Computed values

GaSb (space group F-43m, #216), intrinsic stacking fault on (111), biaxially compressed by 2% in the plane by HSE06 on r2SCAN geometries => step in an electron's potential energy across the fault (going towards the cation face) -0.023 eV
amorphous In2O3, O atom (bonded to 3 In; 2.98 Å from the defect) at an O vacancy holding two H (charge +2; as one H on metal and a hydroxyl; the missing O was bonded to 4 In; nearest metals In at 2.0 Å, In at 2.1 Å, In at 2.7 Å, In at 2.8 Å and In at 3.8 Å) by DFT-r2SCAN (remark: not checked against measurements; a learned potential made the glass; without the cell's charged background, about 0.2 eV higher per unit of positive charge; with the core hole its sign may differ) => initial-state O 1s binding-energy shift (relative to its element's mean in the defect-free film) -0.51 eV, initial-state O 1s binding-energy shift (relative to the same atom without the defect) 0.05 eV
m-O2Zr, Pd-for-Zr substitution, most stable configuration of each charge state by DFT-r2SCAN (remark: the supercell may bias an open shell's anisotropy; not checked against measurements) => slope of the formation energy with tensile biaxial strain in the (001) plane (charge -1, Fermi level at the valence band top) -40 meV/%, slope of the formation energy with tensile strain under uniaxial stress along [100] (charge -1, Fermi level at the valence band top) -68 meV/%
baddeleyite-type HfO2, Co-for-Hf substitution, most stable configuration of each charge state by DFT-HSE06 (remark: not checked against measurements) => relaxation volume (charge -2, Fermi level at the valence band top) 2.1 Å³, relaxation volume (charge -2, Fermi level at the conduction band bottom) 2.0 Å³
Sb-doped Si3Ge (P-4m2, 2.08% of Ge sites substituted, 2.5×10²⁰ cm⁻³), ordered alloy supercell, periodic charge-neutral doping, pristine r2SCAN lattice constants, SOC not included by DFT-r2SCAN (remark: not checked against measurements) => number of free electrons per dopant 1
atomic scandium adsorbed as a layer on Al/Sc-terminated Al3Sc(111), simulation cell of 1.16 nm² in the surface plane by rev-vdW-DF2 (remark: at best metastable in rev-vdW-DF2; lies above a mixture of thinner and denser layers in rev-vdW-DF2; the program warned about an electronic state) => work function (12.1 per nm²) 3.83 eV
CH3C(CH2)CH3(ads) on Rh(111) by r2SCAN+rVV10//rev-vdW-DF2 (remark: the same calculation in rev-vdW-DF2 missed its lab check on binding energies; the slab's lower magnetic state isn't used) => harmonic free energy of adsorption at 10 Pa (200 °C) -0.38 eV, harmonic free energy of adsorption at 10 Pa (300 °C) -0.11 eV, harmonic free energy of adsorption at 10 Pa (400 °C) 0.15 eV
gaseous Zn(C2H5)F, partial pressure 10 Pa in 100 Pa of N2 by unimolecular rate theory on ωB97M(2)//PBE0-D3(BJ) (remark: the same calculation in ωB97M-V missed its lab check on main-group rates) => log10 of the total one-step unimolecular decomposition rate in s⁻¹ (100 °C) -20.1, log10 of the total one-step unimolecular decomposition rate in s⁻¹ (200 °C) -13.1, log10 of the total one-step unimolecular decomposition rate in s⁻¹ (300 °C) -8.4, log10 of the total one-step unimolecular decomposition rate in s⁻¹ (400 °C) -5.1, temperature at which the total one-step unimolecular decomposition rate reaches 0.01 s⁻¹ 530 °C
a-InGaZnO4, Zn atom (with a share of the trapped electrons; neighbours O at 1.94, 2.00 and 2.20 Å; nearest metal In at 2.67 Å; 1.86 Å from the defect) at an O vacancy (charge 0; the missing O was bonded to 2 In, 1 Ga and 1 Zn; nearest metals In at 1.8 Å, Zn at 1.9 Å, Ga at 2.2 Å, In at 2.7 Å and Zn at 3.2 Å) by DFT-r2SCAN (remark: a learned potential made the glass) => gain of s electrons in the atom's sphere (relative to the same atom without the defect) 0.07
an isolated pair of neutral C and Ga atoms, lowest electronic state found, relative to the separate atoms by scalar-relativistic LDA (remark: not checked against measurements) => interaction energy (0.125 Å apart) 8942.5 eV, interaction energy (0.15 Å apart) 6454.8 eV, interaction energy (0.2 Å apart) 3655.9 eV, interaction energy (0.25 Å apart) 2266.1 eV, interaction energy (0.3 Å apart) 1512.7 eV, interaction energy (0.35 Å apart) 1062.7 eV
the aqueous equilibrium [Au(H2O)4]³⁺ + C2H8N2 ⇌ [Au(C2H8N2)(H2O)2]³⁺ + 2 H2O, ligand, in any protonation state: ethylenediamine by PBE0-D3(BJ)/SMD//B3LYP-D4 with 12 explicit outer waters (remark: the same calculation in ωB97M-V/SMD missed its lab check; the method's mean absolute error on like measurements is 2.2 log units; a structure keeps a stray imaginary mode) => log10 of the binding constant at 25 °C 30.8
one Mn atom on free-standing pristine monolayer 1T-PtSe2 by HSE06+rVV10 on r2SCAN+rVV10 geometries (remark: not checked against measurements; may not be converged; a trap on the path costs more to leave; assumes that the spin changes freely) => barrier to pass through the sheet from where it lands 1.44 eV